DFT results

| Compound | Space group | Theory | Film's extinction coefficient k at 365 nm | Film's refractive index n at 365 nm |
|---|---|---|---|---|
| Sr2RhO4 | I4_1/acd, No. 142 | r²SCAN, with independent particles | 0.73 | 2.10 |